Computed values

crystal & system & method & remark & result \\
\hline
the aqueous cleavage of the Ge-Ge bond of Ge(GeH3)(OH)2-GeH3 (a cluster model of germanium) by HF & 3 further explicit waters, etchant at 1 mol/L, associative path & ωB97M-V/C-PCM//B3LYP-D4 & this method missed its lab check; in ωB97M-V/SMD it lies below a neighboring minimum, so is no barrier from that side & Gibbs energy of the first transition state relative to the separated reactants (Ge-F forms and 2 H transfers, 25 °C) 56.0 kJ/mol \\
acidic hydrolysis of Ge(OH)3-OSi(OH)3 (model cluster for the oxide of SiGe) at its Ge–O bond using H3O⁺ in aqueous medium & 3 further explicit waters, etchant at 1 mol/L, associative path & ωB97M-V/C-PCM//B3LYP-D4 & this method missed its lab check; in ωB97M-V/SMD it lies below a neighboring minimum, so is no barrier from that side; probably too high, as the hydronium must stay beside the bond & Gibbs energy of the first transition state relative to the separated reactants (Ge-O forms, 25 °C) 45.9 kJ/mol; Gibbs energy of the second transition state relative to the separated reactants (H transfer, 25 °C) 67.7 kJ/mol; Gibbs energy of the third transition state relative to the separated reactants (Ge-O breaks and H transfer, 25 °C) 72.7 kJ/mol \\
Si–H bond cleavage in SiH(SiH3)2-H (Si cluster model) by H2O in aqueous solution & 4 further explicit waters, in pure water, associative path & ωB97M-V/SMD//B3LYP-D4 & this method missed its lab check; in ωB97M-V/SMD it lies below a neighboring minimum, so is no barrier from that side & Gibbs energy of the first transition state relative to the separated reactants (Si-O forms and 2 H transfers, 25 °C) 116.4 kJ/mol \\
splitting of the silicon–fluorine bond of Si(SiH3)3–F (a cluster mimicking silicon etched with a halogen) by OH⁻ in water & no further explicit waters, etchant at 1 mol/L, associative path & ωB97M-V/SMD//B3LYP-D4 & this method missed its lab check; no saddle was found, so a constrained structure stands in for it; with so few waters the separated reactants lie too high, so the etchant seems too reactive & Gibbs energy of the first transition state relative to the separated reactants (Si-O forms, 25 °C) 20.2 kJ/mol \\
hydrolytic cleavage of the Si–N bond in water, aided by H3PO4, at a SiH-NH vertex of the otherwise H-capped Si4(NH)6 cage used to model silicon nitride & 3 further explicit waters, etchant at 1 mol/L, associative path & r2SCAN-D4/SMD//B3LYP-D4 & this method missed its lab check; no saddle was found, so a constrained structure stands in for it & Gibbs energy of the first transition state relative to the separated reactants (Si-O forms, 25 °C) 10.7 kJ/mol \\
HF-induced splitting of Ti(OH)3-OTi(OH)3 (TiO2 model cluster) at its Ti–O bond under aqueous conditions & 3 further explicit waters, etchant at 1 mol/L, a path on which the metal first binds the new group & LC-ωPBE-D3(BJ)/SMD//B3LYP-D4 & this method missed its lab check; in ωB97M-V/SMD it lies below a neighboring minimum, so is no barrier from that side; includes the metal's uptake of water; the metal may hold too few waters; forms with a further bridge, which can be much lower, were left out & Gibbs energy of the first transition state relative to the separated reactants (Ti-F forms and H transfer, 25 °C) 19.0 kJ/mol \\
aqueous oxidation of the Si-Si bond of SiH2-SiH2 in the ring SiH2(SiH2)3 (a cluster model of amorphous silicon) by peracetic acid & 3 further explicit waters, etchant at 1 mol/L, multistep oxidation & r2SCAN-D4/SMD//B3LYP-D4 & this method missed its lab check; in ωB97M-V/SMD it lies below a neighboring minimum, so is no barrier from that side & Gibbs energy of the first transition state relative to the separated reactants (Si-O forms and 2 H transfers, 25 °C) 58.9 kJ/mol \\
HF2⁻ attack on a GeHF2-SiH3 cluster representing SiGe with Ge–Si bond rupture in aqueous medium & 3 further explicit waters, etchant at 1 mol/L, associative path & ωB97M-V/SMD//B3LYP-D4 & this method missed its lab check; no saddle was found, so a constrained structure stands in for it & Gibbs energy of the first transition state relative to the separated reactants (Ge-F forms and H transfer, 25 °C) 29.1 kJ/mol \\
aqueous reaction of the F⁻ ion with SiF3-OB(OH)2 (a cluster representing borosilicate glass) that breaks the Si-O bond & 3 further explicit waters, etchant at 1 mol/L, associative path & DLPNO-CCSD(T)/CBS//B3LYP-D4 plus ωB97M-V/SMD solvation & this method missed its lab check; no saddle was found, so a constrained structure stands in for it & Gibbs energy of the first transition state relative to the separated reactants (Si-F forms, 25 °C) 24.3 kJ/mol \\
Si-N bond breaking in silicon nitride (modeled by the cluster Si(NH2)2F-NHSiH3) by an aqueous HF/HOAc etchant & 3 further explicit waters, etchant at 1 mol/L, its parts already together, associative path & r2SCAN-D4/SMD//B3LYP-D4 & this method missed its lab check; in ωB97M-V/SMD it lies below a neighboring minimum, so is no barrier from that side & Gibbs energy of the first transition state relative to the separated reactants (Si-F forms, 25 °C) 3.6 kJ/mol; Gibbs energy of the second transition state relative to the separated reactants (H transfer, 25 °C) -62.5 kJ/mol; Gibbs energy of the fourth transition state relative to the separated reactants (H transfer, 25 °C) -94.5 kJ/mol \\
aqueous cleavage of the Si-O bond of Si(CH=CH2)(OH)2-OSiH3 (a cluster model of a low-k film or a silane's monolayer) by water & 3 further explicit waters, in pure water, associative path & r2SCAN-D4/SMD//B3LYP-D4 & this method missed its lab check; in ωB97M-V/SMD it lies below a neighboring minimum, so is no barrier from that side & Gibbs energy of the first transition state relative to the separated reactants (Si-O forms and 2 H transfers, 25 °C) 78.7 kJ/mol; Gibbs energy of the second transition state relative to the separated reactants (Si-O breaks and H transfer, 25 °C) 80.0 kJ/mol \\
aqueous oxidation of the Si-Si bond of SiH(GeH3)(SiH3)-SiH3 (a cluster model of SiGe) by HO2⁻ & 3 further explicit waters, etchant at 1 mol/L, multistep oxidation & ωB97M-V/C-PCM//B3LYP-D4 & this method missed its lab check; the vibrations don't confirm a saddle & Gibbs energy of the first transition state relative to the separated reactants (Si-O forms, 25 °C) 31.1 kJ/mol \\